Within HSE06 at r²SCAN's lattice, As on N's site next to Be on Ga's site in wurtzite GaN (P63mc) (charge +1, Cs symmetry) (remark: the structure may be metastable in r2SCAN; the structure changed as it relaxed) is found to have an average Be–N bond length over 3 bonds to the defect Be of 1.697 Å.
Within HISS + one-dimensional multiphonon theory with HSE06 coupling, N on O's site in α-quartz GeO2 (P3121) (net spin 1 μB at charge 0 and 0 μB at charge -1) (remark: other routes probably dominate; such values missed their lab check badly, and real capture can be far faster) is found to have a direct non-radiative multiphonon capture cross-section for electrons at 300 K, defect initially in charge state 0 of 5.4e-21 cm².
The band of the antisymmetric C-H stretch of CH3 bonded to N (the higher in wavenumber of 2 such; 11 modes per cell) at the reacting site after the step Hf(NMe2)4 → Hf(NMe2)3* + NMe2* on clean Ge(100)-p(2×2) with buckled dimers (cell area 1.3 nm²) was studied in rev-vdW-DF2 (remark: not checked against measurements; the product may have lower forms), where its IR intensity per cell with the field normal to the surface equals 27 km/mol.
An O atom (neighbours Ga at 1.81 Å (which has 4 O), Ga at 1.95 Å (5 O), In at 2.22 Å (6 O); 2.66 Å from the defect) at an O vacancy (charge 0; the missing O was bonded to 1 In and 3 Ga; nearest metals Ga at 1.6 Å, Ga at 1.7 Å, Ga at 2.3 Å, In at 2.7 Å and Ga at 3.2 Å) in amorphous indium gallium oxide with an atomic In:Ga ratio of 1:2 was studied in HSE06 ΔSCF on r²SCAN geometries (remark: not checked against measurements; a learned potential made the glass), where its E$_B$(O 1s) − ⟨E$_B$(O 1s, defect-free film)⟩ equals -0.12 eV.
Within DFT-r2SCAN, a Si-for-Zr substitution (SiZr) in monoclinic ZrO$_2$ (P2$_1$/c) (charge -1, C1 symmetry, local vibrational mode: the 2nd highest of 2, mainly a stretch of O-Si) (remark: may lie within the host's longitudinal optical band) is found to have a normalized kinetic energy distribution (KED) weight in the mode for a neighboring O atom 1.66 Å away from the defect's Si of 0.65 and a mode kinetic energy fraction on the defect Si of 0.22.
Within PBEsol ΔSCF on r²SCAN+rVV10 geometries, an O atom (bonded to H and C, and to Ga of the surface; donating an H bond to O) of intact adsorbed iPrOH on bare β-Ga2O3(010) (coverage 0.73 per nm²) (remark: not checked against measurements; the surface is metastable, as it has a lower form) is found to have an O 1s core-level shift (CLS) vs. O bonded to H and C in gas-phase iPrOH of 0.08 eV.
Within DFT-r2SCAN, a C-for-B substitution neighboring a Be-for-B substitution (CB–BeB) in c-BN (charge 0, Cs symmetry, atom: the defect's C, with 4 N as neighbours) is found to have a largest eigenvalue of the on-site force-constant matrix (all other atoms held fixed) of 43.2 eV/Å², a middle eigenvalue of the on-site force-constant matrix with all other atoms held fixed of 38.8 eV/Å² and a lowest eigenvalue of the single-atom Hessian (all other atoms frozen) of 37.4 eV/Å².
Within HSE06-D3(BJ)//r²SCAN+rVV10, the reaction Al-O-H* + Zr(NMe2)4 → Al-O-Zr(NMe2)3* + HNMe2 (next cycle's ligand exchange; following O-H* + AlMe3 → O-AlMe2* + CH4 and then O-AlMe2* + H2O → O-AlMe(OH)* + CH4 and then O-AlMe(OH)* + H2O → O-Al(OH)2* + CH4; the grafted Al is bonded to one O and one OH of the surface) on α-cristobalite SiO$_2$(101) with a single-silanol density of 4.9 nm⁻² (1.63 nm² supercell) (remark: the starting surface has a lower form) is found to have a theoretical thin-slab E$_g$ including surface states prior to reaction of 7.22 eV, a highest occupied level of the slab relative to the vacuum level before the reaction of -8.48 eV and an energy of the slab's lowest unoccupied state relative to the vacuum level before reaction of -1.26 eV.